First-principles data

Calculations on HfO8Si2Sn in P1, triclinic with HSE (remark: doubtful: it includes the strain energy of another functional's geometry) yield a mixing energy relative to HfSi3O8 and HfSn3O8 in the C2 structure of 7.092 meV/atom.